Computed values

[HSE06] Hf3PdNi2Al3 [P-62m], (10-10) surface, 18.0 Å film: calculated bandgap energy = 0.00 eV
[PBEsol] Sr3Cu2O5 [Immm]: incompressibility = 113 GPa
[HSE06] Zn2OSe [No. 122], As dopant on a Se site, sublattice concentration 1/8: calculated highest occupied to lowest unoccupied eigenvalue gap = 0.708 eV, net magnetic moment of the simulation cell (spin only) = 1 μB, maximum spin magnetic moment on a single atom = 0.291 μB
[r²SCAN+rVV10] ZrTi3Fe4 [P4/mmm], neutral Zr-on-Ti antisite (site 2 of 3), 32-atom cell (remark: doubtful): density of states N(E) averaged over approximately E_F ± 0.4 eV = 0.406 states/eV per atom